Computed values

formula & functional & remark & result \\
\hline
monoclinic Ta$_{2}$Te$_{3}$ (20$\bar{1}$) on a rhombohedral Sb$_{2}$TeSe$_{2}$ (0001) substrate & r2SCAN+rVV10 with HSE06 band edges & this method failed a lab check: a barrier's change between two metals on one substrate & barrier height Φ$_{Bn}$ -0.04 eV; barrier height Φ$_{Bp}$ 0.37 eV \\
BiOBr monolayer supported on VSe$_{2}$ & r2SCAN+rVV10 with HSE06 band edges & this method failed a lab check: a barrier's change between two contacts, against spectra & barrier height Φ$_{Bn}$ 0.231 eV \\
fcc Au (100) on a monoclinic Bi$_{2}$In$_{4}$S$_{9}$ (100) substrate & r2SCAN+rVV10 with HSE06 band edges & this method failed a lab check: a barrier's change between two metals on one substrate & barrier height Φ$_{Bn}$ 0.35 eV \\
Pt(111) on LiGaO2(100) (β-NaFeO2 structure) & r2SCAN+rVV10 with HSE06 band edges & - & barrier height Φ$_{Bn}$ 2.33 eV \\
Bi–AlGaSb$_{2}$ (110) interface & r2SCAN with HSE06 band edges & this method failed a lab check: a barrier's change between two contacts on one III–V crystal; this method failed a lab check: a barrier's change between two nitrides or other such compounds on Si or Ge & barrier height Φ$_{Bn}$ 0.58 eV; barrier height Φ$_{Bp}$ 0.27 eV \\
BiOCl monolayer supported on ZrC (100) & r2SCAN+rVV10 with HSE06 band edges & this method failed a lab check: a barrier's change between two contacts, against spectra & barrier height Φ$_{Bn}$ -0.427 eV \\
Fe$_{3}$Si–CdS (000$\bar{1}$) interface & r2SCAN with HSE06 band edges & this method failed a lab check: a barrier's change between two contacts on one III–V crystal; this method failed a lab check: a barrier's change between two nitrides or other such compounds on Si or Ge & barrier height Φ$_{Bn}$ 0.16 eV \\
L21 Co$_{2}$FeAl (110) on a monoclinic Bi$_{2}$In$_{4}$S$_{9}$ (001) substrate & r2SCAN+rVV10 with HSE06 band edges & this method failed a lab check: a barrier's change between two metals on one substrate & barrier height Φ$_{Bn}$ 0.36 eV \\
amorphous Sr0.7Sc0.3O1.15 on GaN & r2SCAN with hybrid band edges & a learned potential made the glass; this method failed a lab check: barrier for electrons & conduction band offset (CBO, the insulator minus the semiconductor) 1.826 eV \\
Pmmn Cu3Al(100) on Pnma PbCl2(001) & r2SCAN+rVV10 with HSE06 band edges & this method failed a lab check: a barrier's change between two metals on one substrate & barrier height Φ$_{Bn}$ 0.98 eV \\
P63mc MoN(10-10) on P4/nmm BiOF(001) & r2SCAN+rVV10 with HSE06 band edges & this method failed a lab check: a barrier's change between two metals on one substrate & barrier height Φ$_{Bn}$ 0.11 eV \\
NiAl(110) on Si3N4(10−10) (α-silicon nitride structure) & r2SCAN+rVV10 with HSE06 band edges & - & barrier height Φ$_{Bn}$ 4.22 eV \\
Bi$_{2}$Te$_{3}$ monolayer supported on Pt (100) & r2SCAN+rVV10 with HSE06 band edges & the sheet didn't stay whole; this method failed a lab check: a barrier's change between two contacts, against spectra & barrier height Φ$_{Bn}$ -0.653 eV; barrier height Φ$_{Bp}$ 1.091 eV \\
PdSn4 on Si(111) & r2SCAN with HSE06 band edges & this method failed its lab check & barrier height Φ$_{Bn}$ 0.79 eV; barrier height Φ$_{Bp}$ 0.33 eV \\
amorphous Ti0.8B0.2O1.63N0.18 on monolayer WS2 & r2SCAN with hybrid band edges & a learned potential made the glass; this method failed its lab check & conduction band offset (CBO, the insulator minus the semiconductor) 0.224 eV \\
NbN on β-Ga2O3(-201) & r2SCAN with HSE06 band edges & this method failed its lab check & barrier height Φ$_{Bn}$ 0.05 eV; barrier height Φ$_{Bp}$ 4.14 eV \\
amorphous Ba0.7Sc0.3O1.15 on GaN & r2SCAN with hybrid band edges & a learned potential made the glass; this method failed a lab check: barrier for electrons & conduction band offset (CBO, the insulator minus the semiconductor) 1.273 eV \\
hexagonal Pr (0001) on a cubic GaN (111)A substrate & r2SCAN+rVV10 with HSE06 band edges & this method failed a lab check: a barrier's change between two metals on one substrate; 4f levels left out & barrier height Φ$_{Bn}$ 1.25 eV; barrier height Φ$_{Bp}$ 1.75 eV \\
B2 HoRh (100) on an orthorhombic Bi$_{2}$SiO$_{5}$ (100) substrate & r2SCAN+rVV10 with HSE06 band edges & this method failed a lab check: a barrier's change between two metals on one substrate; 4f levels left out & barrier height Φ$_{Bn}$ 1.23 eV \\
LaSn$_{3}$–AlGaAs$_{2}$ (110) interface & r2SCAN with HSE06 band edges & this method failed its lab check & barrier height Φ$_{Bn}$ 1.06 eV; barrier height Φ$_{Bp}$ 0.68 eV \\
D03 LaMg$_{3}$ (110) on a rhombohedral BiAlO$_{3}$ (11$\bar{2}$0) substrate & r2SCAN+rVV10 with HSE06 band edges & this method failed a lab check: a barrier's change between two metals on one substrate & barrier height Φ$_{Bn}$ 0.25 eV; barrier height Φ$_{Bp}$ 3.30 eV \\
YSi–AlGaAs$_{2}$ (001) interface & r2SCAN with HSE06 band edges & this method failed a lab check: a barrier's change between two contacts on one III–V crystal; this method failed a lab check: a barrier's change between two nitrides or other such compounds on Si or Ge & barrier height Φ$_{Bn}$ 0.55 eV; barrier height Φ$_{Bp}$ 1.19 eV \\
Au (001) coating on LiGaO$_{2}$ (100) (β-NaFeO2 type) & r2SCAN+rVV10 with HSE06 band edges & - & barrier height Φ$_{Bn}$ 1.74 eV \\
BiOBr monolayer supported on Ti$_{3}$C$_{2}$Cl$_{2}$ & r2SCAN+rVV10 with HSE06 band edges & this method failed a lab check: a barrier's change between two contacts, against spectra & barrier height Φ$_{Bn}$ -0.222 eV \\